DFT-PBEsol predicts that TaMoRuPt in Pmmm, no. 47 has a computed band gap of 0.00 eV.
DFT (LDA) predicts that the neutral point defect Vac_Si (site 3 of 7) in Si7Ge4Sn3 in Cm, no. 8 (42-atom cell, from the pure elements) (remark: doubtful: it includes the strain energy of another functional's geometry) has a formation energy of 1.64 eV.
DFT-HSE06 gives Ba3SrRu4O12 in Pm a largest atomic spin magnetic moment of 1.399 μB.
DFT-r2SCAN gives the neutral point defect C_i in WPtAl in I-4m2, no. 119 (24-atom cell) a maximum host-atom displacement Δr_max of 0.199 Å.
DFT-r2SCAN predicts that a (10-10) film of YAgSn (about 8 Å thick, with Zn for the outermost Ag) has a density of electronic states g(E) within roughly 0.2 eV on either side of the Fermi level of 0.653 states/eV per atom.
DFT-PBEsol gives a (110) film of ZrO2 (about 7 Å thick, with Hf for the outermost Zr) an average nearest-neighbor distance ⟨d_NN⟩ of 1.982 Å, a geometric thickness (center to center of the outermost atoms) of 5.859 Å and a first-neighbor distance from a substitutional site to the film's host atoms of 1.913 Å.
HSE12 gives the (111) face of Rb2OsF6 in Fm-3m, no. 225 (14.9 Å film) a largest atomic spin magnetic moment of 1.708 μB.
SCAN+rVV10 predicts that Al substituting for Ga in Fr2RbGaF6 in Fm-3m (1 in 4) (remark: doubtful: it includes the strain energy of another functional's geometry) has a substitution energy of -3.96 eV.